When LiCuIn$_4$P$_2$S$_4$ (Pmn2$_1$, no. 31) is calculated with DFT-r2SCAN, the mass density is 4.305 g/cm3, the mean nearest-neighbour distance is 2.431 Å, the a is 4.058 Å, the unit cell dimension b is 8.134 Å, the cell parameter along the c axis is 16.83 Å and the P–neighbour distance averaged over the 4 closest atoms is 2.528 Å.

We ran DFT-r2SCAN on ordered Sc$_2$Te$_{0.75}$Se$_{0.25}$ (Amm2, no. 38) and found that its mass density is 5.193 g/cm3, its mean nearest-neighbour distance is 2.880 Å, its a is 5.738 Å, its unit cell dimension b is 5.738 Å, its cell parameter along the c axis is 15.95 Å and its Te–neighbour distance averaged over the 9 closest atoms is 2.973 Å.

We ran DFT-PBEsol on Ca$_2$MnFe$_3$C$_4$ (C2, no. 5) and found that its mass density is 5.306 g/cm3, its mean nearest-neighbour distance is 2.039 Å, its a is 5.781 Å, its unit cell dimension b is 9.162 Å, its cell parameter along the c axis is 5.052 Å and its cell angle beta (conventional cell) is 124.9 °.

We ran DFT-r2SCAN on Ba$_2$Mg$_5$Ag$_5$ (Pmmm, no. 47) and found that its mass density is 5.219 g/cm3, its mean nearest-neighbour distance is 3.000 Å, its a is 4.670 Å, its unit cell dimension b is 6.108 Å, its cell parameter along the c axis is 10.43 Å and its Ba–neighbour distance averaged over the 18 closest atoms is 3.720 Å.

We ran DFT-r2SCAN on Ni$_2$Cu$_3$Ag$_3$Al$_2$ (Pm, no. 6) and found that its mass density is 8.271 g/cm3, its mean nearest-neighbour distance is 2.552 Å, its a is 4.606 Å, its unit cell dimension b is 2.770 Å, its cell parameter along the c axis is 10.80 Å and its cell angle beta (conventional cell) is 92.96 °.

We ran DFT-r2SCAN on Mo$_3$As$_2$P (R32, no. 155) and found that its mass density is 8.320 g/cm3, its mean nearest-neighbour distance is 2.504 Å, its a is 5.742 Å, its cell parameter along the c axis is 9.829 Å, its P–neighbour distance averaged over the 6 closest atoms is 2.495 Å and its As–neighbour distance averaged over the 6 closest atoms is 2.533 Å.

When Cd7HgO8 (Cmmm) is calculated with r2SCAN+D3(BJ), the mass density is 8.769 g/cm3, the mean nearest-neighbour distance is 2.337 Å, the a is 6.678 Å, the unit cell dimension b is 9.471 Å, the cell parameter along the c axis is 6.680 Å and the Hg–neighbour distance averaged over the 2 closest atoms is 2.405 Å.

When ordered MgSe$_{0.25}$Te$_{0.75}$ (Amm2, no. 38) is calculated with DFT-r2SCAN, the mass density is 3.661 g/cm3, the mean nearest-neighbour distance is 2.690 Å, the a is 4.475 Å, the unit cell dimension b is 8.959 Å, the cell parameter along the c axis is 12.65 Å and the Mg–neighbour distance averaged over the 4 closest atoms is 2.743 Å.

We ran rev-vdW-DF2 on MoOI$_3$Cl (Cm, no. 8) and found that its mass density is 5.164 g/cm3, its mean nearest-neighbour distance is 2.378 Å, its a is 13.36 Å, its unit cell dimension b is 3.768 Å, its cell parameter along the c axis is 9.174 Å and its cell angle beta (conventional cell) is 132.6 °.

When Zr$_3$MoV$_2$Si$_3$ (Amm2, no. 38) is calculated with DFT-r2SCAN, the mass density is 6.126 g/cm3, the mean nearest-neighbour distance is 2.626 Å, the a is 3.550 Å, the unit cell dimension b is 12.11 Å, the cell parameter along the c axis is 7.007 Å and the V–neighbour distance averaged over the 12 closest atoms is 2.886 Å.

When Sc4HfTiNb2Ge4 (I-42m) is calculated with DFT-r2SCAN, the mass density is 6.342 g/cm3, the mean nearest-neighbour distance is 2.800 Å, the a is 5.590 Å, the cell parameter along the c axis is 14.79 Å, the Ti–neighbour distance averaged over the 8 closest atoms is 2.786 Å and the Hf–neighbour distance averaged over the 8 closest atoms is 2.807 Å.

When RuPt$_2$O$_6$ (P$\bar{3}$1m, no. 162) is calculated with r2SCAN+rVV10, the mass density is 9.473 g/cm3, the mean nearest-neighbour distance is 2.012 Å, the a is 5.385 Å, the cell parameter along the c axis is 4.099 Å and the Pt–neighbour distance averaged over the 6 closest atoms is 2.024 Å.

When Sr$_3$CaCu$_2$Sb$_2$ (P$\bar{4}$m2, no. 115) is calculated with DFT-r2SCAN, the mass density is 4.815 g/cm3, the mean nearest-neighbour distance is 3.328 Å, the a is 5.488 Å, the cell parameter along the c axis is 7.714 Å, the Sr–neighbour distance averaged over the 8 closest atoms is 3.371 Å and the Ca–neighbour distance averaged over the 8 closest atoms is 3.305 Å.

We ran DFT-PBEsol on CrMnFeNi$_5$ (Immm, no. 71) (remark: doubtful) and found that its mass density is 8.745 g/cm3, its mean nearest-neighbour distance is 2.459 Å, its a is 4.919 Å, its unit cell dimension b is 4.931 Å, its cell parameter along the c axis is 7.144 Å and its Fe–neighbour distance averaged over the 12 closest atoms is 2.484 Å.

We ran DFT-r2SCAN on Hf3ZrP3O (Imma) and found that its mass density is 9.302 g/cm3, its mean nearest-neighbour distance is 2.472 Å, its a is 7.201 Å, its unit cell dimension b is 10.15 Å, its cell parameter along the c axis is 7.188 Å and its Zr–neighbour distance averaged over the 6 closest atoms is 2.545 Å.

When AgInTeSe (P21) is calculated with DFT-r2SCAN, the mass density is 5.725 g/cm3, the mean nearest-neighbour distance is 2.654 Å, the a is 7.634 Å, the unit cell dimension b is 7.300 Å, the cell parameter along the c axis is 8.936 Å and the cell angle beta (conventional cell) is 90.01 °.

When Ta$_2$Ti$_3$Pt$_3$ (Cmmm, no. 65) is calculated with DFT-r2SCAN, the mass density is 14.04 g/cm3, the mean nearest-neighbour distance is 2.766 Å, the a is 7.870 Å, the unit cell dimension b is 8.192 Å, the cell parameter along the c axis is 4.003 Å and the Ta–neighbour distance averaged over the 12 closest atoms is 2.838 Å.

When EuS$_2$ (Immm, no. 71) is calculated with DFT-PBEsol, the mass density is 5.264 g/cm3, the mean nearest-neighbour distance is 2.516 Å, the a is 4.008 Å, the unit cell dimension b is 5.424 Å, the cell parameter along the c axis is 12.54 Å and the average distance from S to the nearest atom is 2.407 Å.

When CuInSbS$_4$ (Imma, no. 74) is calculated with DFT-r2SCAN, the mass density is 4.774 g/cm3, the mean nearest-neighbour distance is 2.398 Å, the a is 7.407 Å, the unit cell dimension b is 7.503 Å, the cell parameter along the c axis is 10.72 Å and the Cu–neighbour distance averaged over the 4 closest atoms is 2.308 Å.

We ran DFT-r2SCAN on CuPAs$_2$ (I$\bar{4}$2d, no. 122) and found that its mass density is 5.059 g/cm3, its mean nearest-neighbour distance is 2.348 Å and its As–neighbour distance averaged over the 2 closest atoms is 2.343 Å.

We ran DFT-r2SCAN on Ta$_5$V$_4$Mo (Cm, no. 8) and found that its mass density is 12.58 g/cm3, its mean nearest-neighbour distance is 2.673 Å, its a is 13.05 Å, its unit cell dimension b is 4.484 Å, its cell parameter along the c axis is 5.479 Å and its cell angle beta (conventional cell) is 97.55 °.

When Sn$_3$PbSe$_2$Te$_2$ (Fmm2, no. 42) is calculated with DFT-r2SCAN, the mass density is 6.458 g/cm3, the mean nearest-neighbour distance is 2.959 Å, the a is 8.766 Å, the unit cell dimension b is 12.48 Å, the cell parameter along the c axis is 9.178 Å and the Pb–neighbour distance averaged over the 6 closest atoms is 3.174 Å.

When Ti2NiPtGe2 (P-4m2) is calculated with DFT-HSE06, the mass density is 8.525 g/cm3, the mean nearest-neighbour distance is 2.469 Å, the Pt–neighbour distance averaged over the 8 closest atoms is 2.550 Å and the Ni–neighbour distance averaged over the 8 closest atoms is 2.455 Å.

When Ba$_2$SrTi$_2$O$_7$ (Cmmm, no. 65) is calculated with DFT-HSE06, the mass density is 5.765 g/cm3, the mean nearest-neighbour distance is 2.144 Å, the a is 5.605 Å, the unit cell dimension b is 20.91 Å, the cell parameter along the c axis is 5.604 Å and the Sr–neighbour distance averaged over the 9 closest atoms is 2.719 Å.

When InGa$_5$Al$_4$P$_6$Sb$_4$ (Cm, no. 8) is calculated with DFT-r2SCAN, the mass density is 4.263 g/cm3, the mean nearest-neighbour distance is 2.451 Å, the a is 33.55 Å, the unit cell dimension b is 4.093 Å, the cell parameter along the c axis is 7.076 Å and the cell angle beta (conventional cell) is 94.06 °.

We ran DFT-PBEsol on NaLiS2 (I-4m2) and found that its mass density is 1.559 g/cm3, its mean nearest-neighbour distance is 2.381 Å, its Li–neighbour distance averaged over the 4 closest atoms is 2.656 Å and its Na–neighbour distance averaged over the 4 closest atoms is 2.656 Å.

We ran DFT-r2SCAN on ZrTaPtGe$_2$ (Cm, no. 8) and found that its mass density is 11.85 g/cm3, its mean nearest-neighbour distance is 2.565 Å, its a is 10.26 Å, its unit cell dimension b is 3.886 Å, its cell parameter along the c axis is 9.669 Å and its cell angle beta (conventional cell) is 117.1 °.

When BaSrW2O8 (I-4) is calculated with DFT-r2SCAN, the mass density is 6.306 g/cm3, the mean nearest-neighbour distance is 1.939 Å, the a is 5.556 Å, the cell parameter along the c axis is 12.29 Å, the Ba–neighbour distance averaged over the 8 closest atoms is 2.721 Å and the Sr–neighbour distance averaged over the 8 closest atoms is 2.648 Å.

When Nb$_{12}$Ga$_6$B$_5$C (P$\bar{3}$1m, no. 162) is calculated with DFT-r2SCAN, the mass density is 7.377 g/cm3, the mean nearest-neighbour distance is 2.368 Å, the a is 5.522 Å, the cell parameter along the c axis is 13.63 Å, the C–neighbour distance averaged over the 6 closest atoms is 2.193 Å and the B–neighbour distance averaged over the 6 closest atoms is 2.233 Å.

We ran DFT-r2SCAN on Ta$_4$Nb$_4$Pb (Imm2, no. 44) and found that its mass density is 12.82 g/cm3, its mean nearest-neighbour distance is 2.833 Å, its Nb–neighbour distance averaged over the 14 closest atoms is 3.086 Å and its Ta–neighbour distance averaged over the 14 closest atoms is 3.091 Å.

When Hf$_2$Nb$_2$Ta$_3$TiC$_8$ (P1, no. 1) is calculated with DFT-r2SCAN, the mass density is 11.25 g/cm3, the mean nearest-neighbour distance is 2.224 Å, the a is 5.504 Å, the unit cell dimension b is 6.354 Å, the cell parameter along the c axis is 6.355 Å and the Ti–neighbour distance averaged over the 6 closest atoms is 2.220 Å.

We ran DFT-r2SCAN on In$_6$GaAsP$_2$Sb$_4$ (Cm, no. 8) and found that its mass density is 5.405 g/cm3, its mean nearest-neighbour distance is 2.632 Å, its a is 19.23 Å, its unit cell dimension b is 4.416 Å, its cell parameter along the c axis is 10.77 Å and its cell angle beta (conventional cell) is 111.8 °.